First-principles data

Task: estimate the r2SCAN+SOC result for rhombohedral InPd2Sr (#166) (remark: doubtful).
Answer: average Fermi velocity 6.885 10⁵ m/s

Task: estimate the GGA-PBEsol result for LaYNiCu (Amm2) (remark: doubtful).
Answer: average Fermi velocity 2.998 10⁵ m/s

Task: estimate the HSEsol result for L1₂-ordered AgPt3 (remark: doubtful).
Answer: average Fermi velocity 4.980 10⁵ m/s

Q: What does r²SCAN give for YScInAl (F-43m) (remark: doubtful)?
A: The average Fermi velocity is 3.359 10⁵ m/s.

Task: estimate the WC result for tetragonal IrPtSc2 (#123).
Answer: average Fermi velocity 5.896 10⁵ m/s

Task: estimate the mBEEF result for tetragonal AuCa2Ga (#123) (remark: doubtful).
Answer: average Fermi velocity 5.947 10⁵ m/s

Task: estimate the r²SCAN result for orthorhombic CrIr (#51) (remark: doubtful).
Answer: average Fermi velocity 3.818 10⁵ m/s

Q: What does rev-vdW-DF2 give for tetragonal AlNb2Ta (#123) (remark: doubtful)?
A: The average Fermi velocity is 3.496 10⁵ m/s.